DFT results

crystal	space group	case	functional	remark	segregation energy per In atom from the bulk to the relaxed fracture surface (negative for an embrittler) [eV]	change in relaxed work of separation ΔW_sep/W_sep,0 relative to the pure crystal [%]
Cu	Fm-3m	cleavage through a sheet of In on Cu sites in the (111) plane, 9.04 In per nm² or 1 per 2 primitive cells of the plane, neutral cell, cut between atomic planes 2.06 Å apart	PBEsol on rescaled r²SCAN geometries	the same calculation in r2SCAN missed its lab check	-1.17	-51.6